zirconium dialuminide (P6/mmm) was studied in PET-OMat-S (machine-learned potential), where its volume per atom equals 18.2 Å³ per atom.

Within PBEsol, AlBP2 (R3m) (+0.8% uniaxial strain along [0001]) is found to have a lowest ω_opt(Γ) (< 0 if imaginary) of 132.1 cm^-1.